{"formula": "Zn2SnGeO6", "sg": "R3", "xc": "HSE", "calculated direct band gap [eV]": 3.90}
{"formula": "WO3", "sg": "P6mm", "xc": "HSE", "calculated direct band gap [eV]": 4.22, "lab value": "WO3 (P21/c): smallest direct gap 3.5 eV (direct optical gap, photoelectrochemical)"}